Calculated properties

* Li2Be2SiS5 [C2], temperature: 300: Boltzmann equation in PET-MAD, on a structure that the potential relaxed and DFT didn't mean lattice thermal conductivity at 300 K by the Boltzmann equation in a learned potential 15.56 W/(m K), lattice thermal conductivity in its best direction at 300 K by the Boltzmann equation in a learned potential 19.03 W/(m K), lattice thermal conductivity in its worst direction at 300 K by the Boltzmann equation in a learned potential 13.35 W/(m K), ratio of the best direction's lattice thermal conductivity to the worst's at 300 K by the Boltzmann equation in a learned potential 1.43, mean lattice thermal conductivity with one isotope of each element at 300 K by the Boltzmann equation in a learned potential 15.79 W/(m K), mean width of the phonons, as a share of their frequency, at 300 K by the Boltzmann equation in a learned potential 0.82 %
* indium niobium molybdenum telluride (InNbMoTe4) [Pbcm], temperature: 300: Boltzmann equation in PET-MAD, on a structure that the potential relaxed and DFT didn't mean lattice thermal conductivity at 300 K by the Boltzmann equation in a learned potential 1.64 W/(m K), lattice thermal conductivity in its best direction at 300 K by the Boltzmann equation in a learned potential 2.47 W/(m K), lattice thermal conductivity in its worst direction at 300 K by the Boltzmann equation in a learned potential 0.37 W/(m K), ratio of the best direction's lattice thermal conductivity to the worst's at 300 K by the Boltzmann equation in a learned potential 6.64, mean lattice thermal conductivity with one isotope of each element at 300 K by the Boltzmann equation in a learned potential 1.68 W/(m K), mean width of the phonons, as a share of their frequency, at 300 K by the Boltzmann equation in a learned potential 1.53 %
* magnesium osmium oxide (Mg2OsO6) [P42/mnm], temperature: 300, grain: 50: Boltzmann equation in PET-MAD, on a structure that the potential relaxed and DFT didn't mean lattice thermal conductivity at 300 K by the Boltzmann equation in a learned potential 10.63 W/(m K), lattice thermal conductivity in its best direction at 300 K by the Boltzmann equation in a learned potential 11.38 W/(m K), lattice thermal conductivity in its worst direction at 300 K by the Boltzmann equation in a learned potential 9.13 W/(m K), ratio of the best direction's lattice thermal conductivity to the worst's at 300 K by the Boltzmann equation in a learned potential 1.25, mean lattice thermal conductivity with one isotope of each element at 300 K by the Boltzmann equation in a learned potential 10.71 W/(m K), mean width of the phonons, as a share of their frequency, at 300 K by the Boltzmann equation in a learned potential 1.86 %
* LiScGe [F-43m], temperature: 300: Boltzmann equation in PET-MAD, on a structure that the potential relaxed and DFT didn't mean lattice thermal conductivity at 300 K by the Boltzmann equation in a learned potential 17.99 W/(m K), lattice thermal conductivity in its best direction at 300 K by the Boltzmann equation in a learned potential 17.99 W/(m K), lattice thermal conductivity in its worst direction at 300 K by the Boltzmann equation in a learned potential 17.99 W/(m K), ratio of the best direction's lattice thermal conductivity to the worst's at 300 K by the Boltzmann equation in a learned potential 1.00, mean lattice thermal conductivity with one isotope of each element at 300 K by the Boltzmann equation in a learned potential 18.63 W/(m K), mean width of the phonons, as a share of their frequency, at 300 K by the Boltzmann equation in a learned potential 0.74 %
* magnesium aluminum niobium oxide (Mg2AlNbO6) [R3], temperature: 300: Boltzmann equation in PET-MAD, on a structure that the potential relaxed and DFT didn't mean lattice thermal conductivity at 300 K by the Boltzmann equation in a learned potential 8.58 W/(m K), lattice thermal conductivity in its best direction at 300 K by the Boltzmann equation in a learned potential 8.80 W/(m K), lattice thermal conductivity in its worst direction at 300 K by the Boltzmann equation in a learned potential 8.14 W/(m K), ratio of the best direction's lattice thermal conductivity to the worst's at 300 K by the Boltzmann equation in a learned potential 1.08, mean lattice thermal conductivity with one isotope of each element at 300 K by the Boltzmann equation in a learned potential 8.63 W/(m K), mean width of the phonons, as a share of their frequency, at 300 K by the Boltzmann equation in a learned potential 1.60 %
* ZnGe3Si4As2 [I-4m2], temperature: 300: Boltzmann equation in PET-MAD, on a structure that the potential relaxed and DFT didn't mean lattice thermal conductivity at 300 K by the Boltzmann equation in a learned potential 37.92 W/(m K), lattice thermal conductivity in its best direction at 300 K by the Boltzmann equation in a learned potential 44.66 W/(m K), lattice thermal conductivity in its worst direction at 300 K by the Boltzmann equation in a learned potential 24.44 W/(m K), ratio of the best direction's lattice thermal conductivity to the worst's at 300 K by the Boltzmann equation in a learned potential 1.83, mean lattice thermal conductivity with one isotope of each element at 300 K by the Boltzmann equation in a learned potential 43.08 W/(m K), mean width of the phonons, as a share of their frequency, at 300 K by the Boltzmann equation in a learned potential 0.31 %
* magnesium hafnium titanium oxide (MgHfTiO5) [Pnma], temperature: 300: Boltzmann equation in PET-MAD, on a structure that the potential relaxed and DFT didn't mean lattice thermal conductivity at 300 K by the Boltzmann equation in a learned potential 4.53 W/(m K), lattice thermal conductivity in its best direction at 300 K by the Boltzmann equation in a learned potential 7.30 W/(m K), lattice thermal conductivity in its worst direction at 300 K by the Boltzmann equation in a learned potential 2.92 W/(m K), ratio of the best direction's lattice thermal conductivity to the worst's at 300 K by the Boltzmann equation in a learned potential 2.50, mean lattice thermal conductivity with one isotope of each element at 300 K by the Boltzmann equation in a learned potential 4.54 W/(m K), mean width of the phonons, as a share of their frequency, at 300 K by the Boltzmann equation in a learned potential 3.40 %
* Mg2GeSiN4 [Pmn21], temperature: 300: Boltzmann equation in PET-MAD, on a structure that the potential relaxed and DFT didn't mean lattice thermal conductivity at 300 K by the Boltzmann equation in a learned potential 61.70 W/(m K), lattice thermal conductivity in its best direction at 300 K by the Boltzmann equation in a learned potential 71.33 W/(m K), lattice thermal conductivity in its worst direction at 300 K by the Boltzmann equation in a learned potential 46.99 W/(m K), ratio of the best direction's lattice thermal conductivity to the worst's at 300 K by the Boltzmann equation in a learned potential 1.52, mean lattice thermal conductivity with one isotope of each element at 300 K by the Boltzmann equation in a learned potential 66.78 W/(m K), mean width of the phonons, as a share of their frequency, at 300 K by the Boltzmann equation in a learned potential 0.41 %
* lutetium yttrium nitride (Lu2YN3) [Immm], temperature: 300, grain: 50: Boltzmann equation in PET-MAD, on a structure that the potential relaxed and DFT didn't mean lattice thermal conductivity at 300 K by the Boltzmann equation in a learned potential 18.91 W/(m K), lattice thermal conductivity in its best direction at 300 K by the Boltzmann equation in a learned potential 21.20 W/(m K), lattice thermal conductivity in its worst direction at 300 K by the Boltzmann equation in a learned potential 17.28 W/(m K), ratio of the best direction's lattice thermal conductivity to the worst's at 300 K by the Boltzmann equation in a learned potential 1.23, mean lattice thermal conductivity with one isotope of each element at 300 K by the Boltzmann equation in a learned potential 18.92 W/(m K), mean width of the phonons, as a share of their frequency, at 300 K by the Boltzmann equation in a learned potential 1.30 %
* Be3N2 (beryllium nitride) [Ia-3], temperature: 300: Boltzmann equation in PET-MAD, on a structure that the potential relaxed and DFT didn't mean lattice thermal conductivity at 300 K by the Boltzmann equation in a learned potential 43.41 W/(m K), lattice thermal conductivity in its best direction at 300 K by the Boltzmann equation in a learned potential 43.41 W/(m K), lattice thermal conductivity in its worst direction at 300 K by the Boltzmann equation in a learned potential 43.41 W/(m K), ratio of the best direction's lattice thermal conductivity to the worst's at 300 K by the Boltzmann equation in a learned potential 1.00, mean lattice thermal conductivity with one isotope of each element at 300 K by the Boltzmann equation in a learned potential 43.44 W/(m K), mean width of the phonons, as a share of their frequency, at 300 K by the Boltzmann equation in a learned potential 0.62 %
* CrF2 (chromium(II) fluoride) [P21/c], temperature: 300: Boltzmann equation in PET-OMat, on a structure that the potential relaxed and DFT didn't mean lattice thermal conductivity at 300 K by the Boltzmann equation in a learned potential 5.78 W/(m K), lattice thermal conductivity in its best direction at 300 K by the Boltzmann equation in a learned potential 9.39 W/(m K), lattice thermal conductivity in its worst direction at 300 K by the Boltzmann equation in a learned potential 2.77 W/(m K), ratio of the best direction's lattice thermal conductivity to the worst's at 300 K by the Boltzmann equation in a learned potential 3.39, mean lattice thermal conductivity with one isotope of each element at 300 K by the Boltzmann equation in a learned potential 5.79 W/(m K), mean width of the phonons, as a share of their frequency, at 300 K by the Boltzmann equation in a learned potential 3.04 %
* LiGaGeSi2As2 [R3m], temperature: 300: Boltzmann equation in PET-MAD, on a structure that the potential relaxed and DFT didn't mean lattice thermal conductivity at 300 K by the Boltzmann equation in a learned potential 18.34 W/(m K), lattice thermal conductivity in its best direction at 300 K by the Boltzmann equation in a learned potential 24.84 W/(m K), lattice thermal conductivity in its worst direction at 300 K by the Boltzmann equation in a learned potential 5.33 W/(m K), ratio of the best direction's lattice thermal conductivity to the worst's at 300 K by the Boltzmann equation in a learned potential 4.66, mean lattice thermal conductivity with one isotope of each element at 300 K by the Boltzmann equation in a learned potential 19.19 W/(m K), mean width of the phonons, as a share of their frequency, at 300 K by the Boltzmann equation in a learned potential 0.83 %
* LaMoN3 [C2/c], temperature: 300: Boltzmann equation in PET-MAD, on a structure that the potential relaxed and DFT didn't mean lattice thermal conductivity at 300 K by the Boltzmann equation in a learned potential 2.82 W/(m K), lattice thermal conductivity in its best direction at 300 K by the Boltzmann equation in a learned potential 3.74 W/(m K), lattice thermal conductivity in its worst direction at 300 K by the Boltzmann equation in a learned potential 2.24 W/(m K), ratio of the best direction's lattice thermal conductivity to the worst's at 300 K by the Boltzmann equation in a learned potential 1.67, mean lattice thermal conductivity with one isotope of each element at 300 K by the Boltzmann equation in a learned potential 2.83 W/(m K), mean width of the phonons, as a share of their frequency, at 300 K by the Boltzmann equation in a learned potential 2.43 %
* Cs3ScB2O6 [P21/c], temperature: 300: Boltzmann equation in PET-MAD, on a structure that the potential relaxed and DFT didn't mean lattice thermal conductivity at 300 K by the Boltzmann equation in a learned potential 0.66 W/(m K), lattice thermal conductivity in its best direction at 300 K by the Boltzmann equation in a learned potential 0.76 W/(m K), lattice thermal conductivity in its worst direction at 300 K by the Boltzmann equation in a learned potential 0.49 W/(m K), ratio of the best direction's lattice thermal conductivity to the worst's at 300 K by the Boltzmann equation in a learned potential 1.53, mean lattice thermal conductivity with one isotope of each element at 300 K by the Boltzmann equation in a learned potential 0.66 W/(m K), mean width of the phonons, as a share of their frequency, at 300 K by the Boltzmann equation in a learned potential 4.84 %
* thallium silver lanthanum telluride (Tl2Ag4La4Te9) [C2/m], temperature: 300: Boltzmann equation in PET-MAD, on a structure that the potential relaxed and DFT didn't mean lattice thermal conductivity at 300 K by the Boltzmann equation in a learned potential 0.35 W/(m K), lattice thermal conductivity in its best direction at 300 K by the Boltzmann equation in a learned potential 0.50 W/(m K), lattice thermal conductivity in its worst direction at 300 K by the Boltzmann equation in a learned potential 0.27 W/(m K), ratio of the best direction's lattice thermal conductivity to the worst's at 300 K by the Boltzmann equation in a learned potential 1.84, mean lattice thermal conductivity with one isotope of each element at 300 K by the Boltzmann equation in a learned potential 0.35 W/(m K), mean width of the phonons, as a share of their frequency, at 300 K by the Boltzmann equation in a learned potential 5.40 %
* gallium aluminum nitride (GaAl3N4) [P3m1], temperature: 300, grain: 20: Boltzmann equation in PET-MAD, on a structure that the potential relaxed and DFT didn't mean lattice thermal conductivity at 300 K by the Boltzmann equation in a learned potential 142.76 W/(m K), lattice thermal conductivity in its best direction at 300 K by the Boltzmann equation in a learned potential 173.95 W/(m K), lattice thermal conductivity in its worst direction at 300 K by the Boltzmann equation in a learned potential 80.39 W/(m K), ratio of the best direction's lattice thermal conductivity to the worst's at 300 K by the Boltzmann equation in a learned potential 2.16, mean lattice thermal conductivity with one isotope of each element at 300 K by the Boltzmann equation in a learned potential 147.89 W/(m K), mean width of the phonons, as a share of their frequency, at 300 K by the Boltzmann equation in a learned potential 0.20 %
* TiTaRu4AlGe [P4/mmm], temperature: 300: Boltzmann equation in PET-MAD, on a structure that the potential relaxed and DFT didn't mean lattice thermal conductivity at 300 K by the Boltzmann equation in a learned potential 18.29 W/(m K), lattice thermal conductivity in its best direction at 300 K by the Boltzmann equation in a learned potential 18.94 W/(m K), lattice thermal conductivity in its worst direction at 300 K by the Boltzmann equation in a learned potential 17.00 W/(m K), ratio of the best direction's lattice thermal conductivity to the worst's at 300 K by the Boltzmann equation in a learned potential 1.11, mean lattice thermal conductivity with one isotope of each element at 300 K by the Boltzmann equation in a learned potential 21.05 W/(m K), mean width of the phonons, as a share of their frequency, at 300 K by the Boltzmann equation in a learned potential 0.34 %
* MgV2O6 [C2/m], temperature: 300: Boltzmann equation in PET-MAD, on a structure that the potential relaxed and DFT didn't mean lattice thermal conductivity at 300 K by the Boltzmann equation in a learned potential 4.46 W/(m K), lattice thermal conductivity in its best direction at 300 K by the Boltzmann equation in a learned potential 6.19 W/(m K), lattice thermal conductivity in its worst direction at 300 K by the Boltzmann equation in a learned potential 3.04 W/(m K), ratio of the best direction's lattice thermal conductivity to the worst's at 300 K by the Boltzmann equation in a learned potential 2.04, mean lattice thermal conductivity with one isotope of each element at 300 K by the Boltzmann equation in a learned potential 4.47 W/(m K), mean width of the phonons, as a share of their frequency, at 300 K by the Boltzmann equation in a learned potential 3.88 %
* CuAuSiTe3 [Cc], temperature: 300: Boltzmann equation in PET-MAD, on a structure that the potential relaxed and DFT didn't mean lattice thermal conductivity at 300 K by the Boltzmann equation in a learned potential 0.38 W/(m K), lattice thermal conductivity in its best direction at 300 K by the Boltzmann equation in a learned potential 0.42 W/(m K), lattice thermal conductivity in its worst direction at 300 K by the Boltzmann equation in a learned potential 0.32 W/(m K), ratio of the best direction's lattice thermal conductivity to the worst's at 300 K by the Boltzmann equation in a learned potential 1.33, mean lattice thermal conductivity with one isotope of each element at 300 K by the Boltzmann equation in a learned potential 0.39 W/(m K), mean width of the phonons, as a share of their frequency, at 300 K by the Boltzmann equation in a learned potential 6.77 %
* silver copper indium telluride (AgCuIn2Te4) [I-4], temperature: 300: Boltzmann equation in PET-MAD, on a structure that the potential relaxed and DFT didn't mean lattice thermal conductivity at 300 K by the Boltzmann equation in a learned potential 3.50 W/(m K), lattice thermal conductivity in its best direction at 300 K by the Boltzmann equation in a learned potential 3.51 W/(m K), lattice thermal conductivity in its worst direction at 300 K by the Boltzmann equation in a learned potential 3.49 W/(m K), ratio of the best direction's lattice thermal conductivity to the worst's at 300 K by the Boltzmann equation in a learned potential 1.00, mean lattice thermal conductivity with one isotope of each element at 300 K by the Boltzmann equation in a learned potential 3.52 W/(m K), mean width of the phonons, as a share of their frequency, at 300 K by the Boltzmann equation in a learned potential 2.13 %
* silver copper oxide (AgCu3O2) [R-3m], temperature: 300: Boltzmann equation in PET-MAD, on a structure that the potential relaxed and DFT didn't mean lattice thermal conductivity at 300 K by the Boltzmann equation in a learned potential 2.80 W/(m K), lattice thermal conductivity in its best direction at 300 K by the Boltzmann equation in a learned potential 3.31 W/(m K), lattice thermal conductivity in its worst direction at 300 K by the Boltzmann equation in a learned potential 2.54 W/(m K), ratio of the best direction's lattice thermal conductivity to the worst's at 300 K by the Boltzmann equation in a learned potential 1.30, mean lattice thermal conductivity with one isotope of each element at 300 K by the Boltzmann equation in a learned potential 2.81 W/(m K), mean width of the phonons, as a share of their frequency, at 300 K by the Boltzmann equation in a learned potential 3.16 %
* zinc beryllium sulfide (ZnBe2S3) [Cc], temperature: 300: Boltzmann equation in PET-MAD, on a structure that the potential relaxed and DFT didn't mean lattice thermal conductivity at 300 K by the Boltzmann equation in a learned potential 20.13 W/(m K), lattice thermal conductivity in its best direction at 300 K by the Boltzmann equation in a learned potential 22.43 W/(m K), lattice thermal conductivity in its worst direction at 300 K by the Boltzmann equation in a learned potential 17.74 W/(m K), ratio of the best direction's lattice thermal conductivity to the worst's at 300 K by the Boltzmann equation in a learned potential 1.26, mean lattice thermal conductivity with one isotope of each element at 300 K by the Boltzmann equation in a learned potential 21.17 W/(m K), mean width of the phonons, as a share of their frequency, at 300 K by the Boltzmann equation in a learned potential 0.57 %
* yttrium tantalum oxide (YTa3O6) [P-62m], temperature: 300: Boltzmann equation in PET-MAD, on a structure that the potential relaxed and DFT didn't mean lattice thermal conductivity at 300 K by the Boltzmann equation in a learned potential 35.32 W/(m K), lattice thermal conductivity in its best direction at 300 K by the Boltzmann equation in a learned potential 45.80 W/(m K), lattice thermal conductivity in its worst direction at 300 K by the Boltzmann equation in a learned potential 14.35 W/(m K), ratio of the best direction's lattice thermal conductivity to the worst's at 300 K by the Boltzmann equation in a learned potential 3.19, mean lattice thermal conductivity with one isotope of each element at 300 K by the Boltzmann equation in a learned potential 35.34 W/(m K), mean width of the phonons, as a share of their frequency, at 300 K by the Boltzmann equation in a learned potential 0.45 %
* barium lanthanum indium oxide (BaLa2In2O7) [P42/mnm], temperature: 300: Boltzmann equation in PET-MAD, on a structure that the potential relaxed and DFT didn't mean lattice thermal conductivity at 300 K by the Boltzmann equation in a learned potential 2.19 W/(m K), lattice thermal conductivity in its best direction at 300 K by the Boltzmann equation in a learned potential 2.28 W/(m K), lattice thermal conductivity in its worst direction at 300 K by the Boltzmann equation in a learned potential 2.01 W/(m K), ratio of the best direction's lattice thermal conductivity to the worst's at 300 K by the Boltzmann equation in a learned potential 1.13, mean lattice thermal conductivity with one isotope of each element at 300 K by the Boltzmann equation in a learned potential 2.19 W/(m K), mean width of the phonons, as a share of their frequency, at 300 K by the Boltzmann equation in a learned potential 4.53 %